Task: estimate the PBEsol+SOC result for Co substituting for Li in ilmenite-type LiNbO3 in R-3 (25% Co).
Answer: total magnetic moment per cell 1.998 μ_B, largest atomic spin magnetic moment 1.978 μ_B and maximum absolute site-resolved orbital moment m_orb 0.162 μ_B

Task: estimate the r2SCAN+rVV10 result for the point defect Pb_Sb in stibioclaudetite (SbAsO3) in P21/c, no. 14 (substituted fraction x = 1/8).
Answer: total magnetic moment per cell 1 μ_B and largest atomic spin magnetic moment 0.160 μ_B

Q: What does r2SCAN give for As substituting for Te in AgAlTe2 in I-42d (1 in 16)?
A: The total magnetic moment per cell is 0.966 μ_B and the largest atomic spin magnetic moment is 0.221 μ_B.

Q: What does r2SCAN give for the neutral point defect Vac_In (site 2 of 2) in In2GaAl3N6 (indium gallium aluminum nitride) in Pm, no. 6 (24 atoms per supercell)?
A: The total magnetic moment per cell is 3 μ_B and the largest atomic spin magnetic moment is 0.651 μ_B.

Q: What does r2SCAN+rVV10 give for Mo substituting for Si in BaSiP2O8 in C2/m (1 in 4)?
A: The total magnetic moment per cell is 2 μ_B and the largest atomic spin magnetic moment is 1.018 μ_B.

Task: estimate the r2SCAN result for a neutral H interstitial in NiMoF6 in R-3 (32-atom cell).
Answer: total magnetic moment per cell 1 μ_B

Task: estimate the r2SCAN+D3(BJ) result for the point defect Ga_Mn in Ag2MnI4 (silver manganese iodide) in P-42m, no. 111 (substituted fraction x = 1/4).
Answer: total magnetic moment per cell 16 μ_B and largest atomic spin magnetic moment 4.526 μ_B

Task: estimate the PBEsol result for a vanadium atom occupying a cadmium lattice site in cadmium cyanamide in R-3m, no. 166 (V doping level: 12.5%).
Answer: total magnetic moment per cell 3 μ_B and largest atomic spin magnetic moment 2.217 μ_B

Q: What does PBEsol give for the point defect Ti_Pu in plutonium trichloride in P63/m, no. 176 (substituted fraction x = 1/6)?
A: The total magnetic moment per cell is 26 μ_B and the largest atomic spin magnetic moment is 4.827 μ_B.

Task: estimate the r2SCAN+rVV10 result for Pb substituting for In in MgInF5 in C2/c (1 in 4).
Answer: total magnetic moment per cell 1 μ_B and largest atomic spin magnetic moment 0.235 μ_B

Q: What does HSE06 give for the point defect Sr_Rb in Rb2Ag2HfS4 (rubidium silver hafnium sulfide) in C222, no. 21 (substituted fraction x = 1/8) (remark: doubtful)?
A: The total magnetic moment per cell is 0.500 μ_B and the largest atomic spin magnetic moment is 0.032 μ_B.

Q: What does r2SCAN+D3(BJ) give for the point defect Mg_Bi in HBiSe2O6 in Cmc21, no. 36 (substituted fraction x = 1/4)?
A: The total magnetic moment per cell is 1 μ_B and the largest atomic spin magnetic moment is 0.194 μ_B.

Task: estimate the PBEsol result for the point defect Au_Cu in copper niobate in P-1, no. 2 (substituted fraction x = 1/4) (remark: not the ground state; doubtful: two programs disagree under PBEsol).
Answer: total magnetic moment per cell 2 μ_B

Task: estimate the LDA result for the neutral point defect Vac_As (site 4 of 5) in GaAl7P3As5 in Pm, no. 6 (32 atoms per supercell) (remark: doubtful: the moment doesn't fit the electron count, so bands are partly filled on this k-mesh).
Answer: total magnetic moment per cell 0.730 μ_B and largest atomic spin magnetic moment 0.042 μ_B

Task: estimate the r2SCAN+rVV10 result for the neutral point defect Va_Ni in Na2NiVF7 (sodium nickel vanadium fluoride) in Imma, no. 74 (44 atoms per supercell) (remark: not the ground state).
Answer: total magnetic moment per cell 12 μ_B and largest atomic spin magnetic moment 1.750 μ_B

Task: estimate the PBEsol result for the point defect Te_Br in cesium silver bismuth bromide in I4/mmm, no. 139 (substituted fraction x = 1/18) (remark: doubtful: the moment doesn't fit the electron count, so bands are partly filled on this k-mesh).
Answer: total magnetic moment per cell 0.574 μ_B and largest atomic spin magnetic moment 0.226 μ_B

Q: What does GAM give for Mn substituting for Cd (next to 1 Se and 3 Te) in Cd2Hg2SeTe3 in Pm (1 in 8) (remark: doubtful: the moment doesn't fit the electron count, so bands are partly filled on this k-mesh)?
A: The total magnetic moment per cell is 4.888 μ_B and the largest atomic spin magnetic moment is 4.367 μ_B.

Task: estimate the r2SCAN result for Fe substituting for V (10-fold site) in SrV3O7 in Pmmn (16.7% Fe).
Answer: total magnetic moment per cell 9 μ_B and largest atomic spin magnetic moment 3.590 μ_B

Task: estimate the LDA result for the point defect Ba_Rb in RbKCa2Sb2 (rubidium potassium calcium antimonide) in P4mm, no. 99 (substituted fraction x = 1/4) (remark: doubtful: the moment doesn't fit the electron count, so bands are partly filled on this k-mesh).
Answer: total magnetic moment per cell 0.609 μ_B and largest atomic spin magnetic moment 0.050 μ_B

Q: What does TASK give for the point defect Ce_Ba in Ba2LaTaO6 (barium lanthanum tantalum oxide) in R-3, no. 148 (Ce doping level: 25%)?
A: The total magnetic moment per cell is 2.006 μ_B and the largest atomic spin magnetic moment is 1.236 μ_B.

Q: What does HLE16 give for the point defect Mo_Ta in Y3TaO7 (yttrium tantalum oxide) in Cmcm, no. 63 (substituted fraction x = 1/4)?
A: The total magnetic moment per cell is 0.999 μ_B and the largest atomic spin magnetic moment is 1.012 μ_B.

Q: What does HSE06 give for the point defect Mn_Fe in Sr3ZrFe2O9 (strontium zirconium iron oxide) in P-3m1, no. 164 (substituted fraction x = 1/6)?
A: The total magnetic moment per cell is 23 μ_B and the largest atomic spin magnetic moment is 3.904 μ_B.

Task: estimate the HSE06 result for the neutral point defect Vac_O (site 2 of 2) in Pb2HfRuO6 (lead hafnium ruthenium oxide) in I4/m, no. 87 (30 atoms per supercell).
Answer: total magnetic moment per cell 6 μ_B and largest atomic spin magnetic moment 1.636 μ_B

Q: What does LDA give for the neutral point defect Vac_Ti in Zr2TiS6 (zirconium titanium sulfide) in P-3m1, no. 164 (36 atoms per supercell) (remark: doubtful: the moment doesn't fit the electron count, so bands are partly filled on this k-mesh)?
A: The total magnetic moment per cell is 0.622 μ_B and the largest atomic spin magnetic moment is 0.128 μ_B.